{"compound": "rhombohedral lithium metaniobate", "space_group": "R3c", "method": "DFT-HSE06", "computed largest gap near EF [eV]": 5.037, "computed energy gap between occupied and unoccupied states [eV]": 5.037, "experiment": "optical gap = 3.7 eV (298 K)"}
{"compound": "TiMnO4", "space_group": "I-4m2", "system": "Fe replacing Mn, 1/5 substitution", "method": "DFT-HSE06", "computed largest gap near EF [eV]": 1.256, "computed energy gap between occupied and unoccupied states [eV]": 1.256, "total magnetic moment per cell [μB]": 16, "maximum local spin moment [μB]": 3.526}
{"compound": "K3TaSeTe3", "space_group": "R3m", "system": "Nb replacing Ta, 1/4 substitution", "method": "DFT-r2SCAN", "computed largest gap near EF [eV]": 1.504, "computed energy gap between occupied and unoccupied states [eV]": 1.504}
{"compound": "InAl3N4", "space_group": "Pm", "system": "C replacing N (site 4 of 4), C doping level: 25%", "method": "r2SCAN+rVV10", "computed largest gap near EF [eV]": 1.198, "computed energy gap between occupied and unoccupied states [eV]": 0.000}